Simulation summary

When a (10-10) slab of CoPd (space group P-3m1) (t_film = 6.8 Å) is calculated with WC, the net magnetic moment is 1.0 μB/atom.

When P substituting for Si (site 1 of 5) in SnSi9 (space group Cm) (1 in 27) is calculated with SevenNet-0 (machine-learned potential), the substitution energy is -0.2 eV.

When a (100) slab of MoCoNi2Si5 (space group Imm2) (t_film = 5.7 Å) is calculated with GGA-PBEsol, the density of states within about 0.2 eV of the Fermi level is 0.471 states/eV per atom.

We ran WC on the (110) surface of PbBiO2Cl (space group Cmcm) (20.4 Å film) and found that its electron affinity is 3.2 eV.

When Ce2GeCl2 (space group P-3m1) is calculated with HSE06+D3(BJ), the net magnetic moment is 0.4 μB/atom.

We ran HSE06 hybrid DFT on B-tantala and found that its calculated widest gap near the Fermi level is 4.642 eV and its calculated gap between filled and empty levels is 4.642 eV. In experiments on Ta2O5 (phase not stated), the band gap is 3.9 eV.

We ran HSE06 hybrid DFT on a (11-20) film of Ba3Au (about 14 Å thick) and found that its work function is 2.4 eV.

When a (0001) slab of Rh2Pd (space group P-3m1) (t_film = 13.2 Å) is calculated with MACE-MPA-0 (machine-learned potential), the surface energy is 2.1 J/m2.

When a neutral Au vacancy (site 2 of 2) in SrAuAs (space group P-6m2) (36-atom cell, from the pure elements) is calculated with SevenNet-0 (machine-learned potential), the formation energy is 0.6 eV.

When a (110) slab of Cs3BP2 (space group C2/c) (t_film = 13.2 Å) is calculated with r2SCAN meta-GGA, the mean distance to the nearest neighbour is 2.601 Å, the distance between the film's outermost nuclei is 11.54 Å and the shortest distance between two atoms is 1.765 Å.

When Hf6CuZn5 (space group Immm) is calculated with SevenNet-0 (machine-learned potential), the formation energy is -0.2 eV/atom.

When VCr2Mn (space group I4/mmm) is calculated with optB86b-vdW (remark: doubtful: it includes the strain energy of another functional's geometry), the formation energy is -0.1 eV/atom.

When a (100) slab of Ta4Mo3 (space group C2/m) (t_film = 15.2 Å) is calculated with optB86b-vdW, the work function is 4.3 eV.

When Heusler MnRh2Al is calculated with optB86b-vdW, the density of states within about 0.2 eV of the Fermi level is 0.626 states/eV per atom, the mean Fermi velocity is 2.042 10⁵ m/s, the spin polarisation near the Fermi level is 85.73 % and the largest spin moment on one atom is 3.357 μB.

When Y2OS2 (space group P21/c) is calculated with HSE06 hybrid DFT, the calculated band gap is 3.6 eV.

When a (010) slab of Ca3Zn (space group Pnma) (t_film = 14.9 Å) is calculated with vdW-DF-cx (remark: doubtful: it includes the strain energy of another functional's geometry), the surface energy is 0.9 J/m2.